Computed values

| compound | system | functional | remark | initial-state O 1s core-level binding energy shift relative to the O average in the defect-free film [eV] | O 1s binding energy shift in the initial-state approximation, relative to the same atom without the defect [eV] |
|---|---|---|---|---|---|
| amorphous InGaZnO4 of low density (4.75 g/cm³) | O atom (bonded to 2 Ga and 1 Zn; 2.82 Å from the defect) at interstitial H (charge +1; as a hydroxyl; nearest metals Ga at 2.4 Å, Zn at 2.5 Å, Zn at 2.7 Å, Zn at 2.7 Å and Zn at 3.2 Å) | r²SCAN | not checked against measurements; a learned potential made the glass; without the cell's charged background, about 0.2 eV higher per unit of positive charge; with the core hole its sign may differ | -0.15 | 0.43 |